Task: estimate the HSE06 at r2SCAN's lattice result for a gallium-on-arsenic antisite defect complexed with lithium at an interstitial site in zincblende GaAs (charge -1, C3v symmetry).
Answer: shortest Li–Ga bond length at the defect (64-site supercell, single k-point) 2.443 Å